compound & space group & theory & electronic DOS in a window of about ±0.2 eV centered on the Fermi energy [states/eV per atom] \\
\hline
Au2Cu3In & P-62m & HSE03 & 0.290 \\